| Compound | Space group | System | Method | Remark | Result | measured |
|---|---|---|---|---|---|---|
| ScNbB₃ | Cmcm | neutral B self-interstitial (Bᵢ), 50-atom cell, from the pure elements | hybrid DFT (HSE06) | doubtful: it includes the strain energy of another functional's geometry | formation energy E_f 2.3 eV | - |
| BaScZn₂ | P4/mmm | - | DFT-PBEsol | - | cell volume per atom 24 Å3/atom | - |
| Ca4MgTe5 | R-3m | (11-20) surface, 4.4 Å film | DFT-PBEsol | - | electron affinity 2.6 eV | - |
| Ag₂B₂SSe₃ | C2 | - | DFT (r2SCAN) | - | formation enthalpy -0.2 eV/atom | - |
| Co₂AlSi₂ | P3̄m1 | Be atom occupying a Si lattice site (BeSi), 16.7% Be | DFT (r2SCAN) | - | lattice parameter a 3.883 Å; c 4.568 Å; average nearest-neighbor distance at the 11-coordinate dopant site 2.518 Å; volumetric strain based on volume per atom -0.859 % | - |
| As | C2/m | - | hybrid DFT (HSE06) | - | theoretical bandgap 0.0 eV | As (grey amorphous): band gap 1.2 eV (300 K) |
| NiSe2V2O10 | P-1 | neutral O vacancy (site 5 of 5), 30-atom cell, from the pure elements | hybrid DFT (HSE06) | - | formation energy E_f 2.1 eV | - |
| (100)-oriented ScRhCuSi₂ surface | I4̄m2 | 3.8 Å film | DFT (r2SCAN) | - | DOS near EF (about ±0.2 eV) 0.599 states/eV per atom | - |
| 4M-yttrium fluoroselenide | - | P atom occupying a Se lattice site (PSe) (site 4 of 4), 1 in 16 | hybrid DFT (HSE06) | - | total spin moment per cell 1 Bohr magnetons; largest local magnetic moment (spin contribution) 0.562 Bohr magnetons | - |
| PtCoO₂ delafossite | - | Ta atom occupying a Pt lattice site (TaPt), 1 in 7 | DFT (r2SCAN) | - | DOS near EF (about ±0.4 eV) 0.407 states/eV per atom | - |
| La2BiSbTe2 | P-4m2 | neutral Bi-on-La antisite, 24-atom cell | DFT (r2SCAN) | - | average outward movement of the atoms coordinating the defect site -0.005 Å; greatest distance moved by any host atom 0.103 Å | - |
| Pd₃In₇ | Im3̄m | Mg atom occupying a Pd lattice site (MgPd), 1 in 12 | DFT-PBEsol | - | substitution energy 1.7 eV | - |
| Cu5AsSe6 | C2/m | - | v2-sregTM | - | DOS near EF (about ±0.4 eV) 0.487 states/eV per atom | - |
| silver aluminate | P6₃/mmc | S atom occupying an O lattice site (SO), 25% S | DFT (r2SCAN) | - | lattice parameter a 3.009 Å; c 13.01 Å; average nearest-neighbor distance at the 4-coordinate dopant site 2.308 Å; volumetric strain based on volume per atom 15.92 % | - |
| ZrPd5Ga | P4/mmm | neutral Pd vacancy (12-fold site), 28-atom cell, from the pure elements | DFT (r2SCAN) | - | formation energy E_f 2.1 eV | - |
| TaW₅Mo | Fmm2 | - | HISS | - | DOS near EF (about ±0.2 eV) 0.288 states/eV per atom | - |
| Bi2Sb4O8BrCl | I4/mmm | - | DFT-PBEsol | - | effective mass of electrons 0.27 m_e | - |
| (010)-oriented V₂TiMoO₈ surface | Cmm2 | 9.9 Å film | r²SCAN+rVV10 | - | DOS near EF (about ±0.2 eV) 0.187 states/eV per atom; spin polarization around the Fermi energy 99.60 %; largest local magnetic moment (spin contribution) 1.420 Bohr magnetons | - |
| ScAg₂CoF₇ | Imma | Ti atom occupying a Sc lattice site (TiSc), 1 in 4 | DFT (r2SCAN) | not the ground state | total spin moment per cell 12.99 Bohr magnetons; largest local magnetic moment (spin contribution) 2.686 Bohr magnetons | - |
| Hf2CuGe2 | C2/m | (100) surface, 8.9 Å film | DFT (r2SCAN) | - | surface formation energy 1.9 J m-2 | - |
| IrPdNi2Si2 | P4mm | Bi substituting for Si (next to 1 Ir, 4 Ni and 4 Pd), 1 in 8 | r²SCAN+SOC | - | DOS near EF (about ±0.4 eV) 0.360 states/eV per atom | - |
| TiHf₂NbO₈ | P1 | - | HISS | - | largest local magnetic moment (spin contribution) 0.752 Bohr magnetons | - |
| Mg₃CdZn₄S₈ | P3m1 | Bi atom occupying a Mg lattice site (BiMg) (site 1 of 3), 1 in 9 | DFT (r2SCAN) | - | lattice parameter a 3.935 Å; c 25.99 Å; average nearest-neighbor distance at the 4-coordinate dopant site 2.786 Å; volumetric strain based on volume per atom 1.620 % | - |
| (001)-oriented aluminum surface | Fm3̄m | 10.0 Å film | DFT (r2SCAN) | - | DOS near EF (about ±0.2 eV) 0.409 states/eV per atom | - |
| ZrHf₂SeS₅ | Cm | - | SevenNet-0+D3(BJ) (machine-learned potential) | - | formation enthalpy -1.6 eV/atom | - |
| MgYRh | Pnma | Zn atom occupying a Mg lattice site (ZnMg), 1 in 8 | optB88-vdW | doubtful: it includes the strain energy of another functional's geometry | substitution energy -0.5 eV | - |
| NaCu₄S₄ | P3̄m1 | - | DFT (r2SCAN) | - | lattice parameter a 3.795 Å; c 12.05 Å | a = 3.83, c = 12.07 Å |
| Hg3ZnSe4 | I-42m | (100) surface, 12.0 Å film | GAM | doubtful: it includes the strain energy of another functional's geometry | surface formation energy 0.4 J m-2 | - |
| PtTa₂Se₆ | C2/m | ultrathin sheet, 2 layers | r²SCAN+D3(BJ) | - | cleaving energy 0.5 J m-2 | - |
| In₄N₃P | Pm | Se atom occupying a P lattice site (SeP), 1 in 4 | DFT (r2SCAN) | - | lattice parameter a 6.052 Å; cell parameter along the b axis 3.685 Å; c 6.461 Å; average nearest-neighbor distance at the 4-coordinate dopant site 2.609 Å; volumetric strain based on volume per atom 1.222 % | - |
| Hf3Zn2 | P4/mmm | - | DFT-PBEsol | - | DOS near EF (about ±0.2 eV) 0.592 states/eV per atom; VRH shear modulus G 51.13 GPa; Young's modulus E in the Hill approximation 134.7 GPa; C11 171.9 GPa; C12 88.71 GPa; C13 111.3 GPa | - |
| Au₇Al₃ | P6₃mc | In atom occupying an Al lattice site (InAl), 1 in 12 | optPBE-vdW | - | DOS near EF (about ±0.4 eV) 0.285 states/eV per atom | - |